First-principles data

| Compound | Symmetry | System | Theory | Volume [Å³/atom] |
|---|---|---|---|---|
| monoclinic SnAlMo10 | C2/m, No. 12 | - | HSEsol+SOC | 15.4 |
| orthorhombic GaMg2Si | Amm2, No. 38 | -1.5% axial strain in the [100] direction | r²SCAN+SOC | 19.0 |
| SnSi3 | P3m1 | at 2 GPa | GFN1-xTB (tight binding) | 23.5 |
| orthorhombic Cd4BeSe3Te2 | Imm2, No. 44 | - | HSE06 | 28.7 |